Calculated properties

Within a mean-field microkinetic model on RPBE//rev-vdW-DF2 (worse than guessing on published processes), iridium thermal ALD on the Ir(111) surface by alternating Ir(CH$_2$CHCH$_2$)(CO)$_3$ and CH$_3$OH pulses (doses: 10 Pa for 2 s then 100 Pa for 10 s, with 5 s purges) (remark: this model missed its lab check; the model has no sink for the precursor's carbon, so any that stays limits growth; unlimited, CVD-like growth from an endless supply of gas, with solid C favoured) is found to have a net number of Ir atoms deposited per unit area per cycle at 200 °C of 1.5 atoms/nm², a net number of Ir atoms deposited per unit area per cycle at 300 °C of 41 atoms/nm² and a net number of Ir atoms deposited per unit area per cycle at 400 °C of 1900 atoms/nm².